{"compound": "low-density non-crystalline InGaZnO4 (mass density 4.75 g/cm³)", "system": "O atom (bonded to 3 Ga; 2.10 Å from the defect) at an O vacancy (charge +2; the missing O was bonded to 2 In and 1 Ga; nearest metals Ga at 2.0 Å, In at 2.4 Å, Zn at 2.8 Å, Ga at 2.8 Å and In at 2.8 Å)", "method": "r²SCAN", "remark": "not checked against measurements; a learned potential made the glass; includes a lasting rearrangement of the glass; without the cell's charged background, about 0.2 eV higher per unit of positive charge; with the core hole its sign may differ", "initial-state O 1s core-level binding energy shift relative to the O average in the defect-free film [eV]": 1.05, "O 1s binding energy shift in the initial-state approximation, relative to the same atom without the defect [eV]": 0.30}